First-principles data

cubic Cu in #225, under a constant hydrostatic tension of 2 GPa, in tension along [100], other stresses relaxed, stress and strain counted from the hydrostatic state by r2SCAN (remark: past the first instability in r2SCAN) -> shortest Cu–Cu bond length at peak stress among bonds present in the unstrained crystal 2.38 Å, length of the longest original Cu–Cu bond at the stress maximum 2.99 Å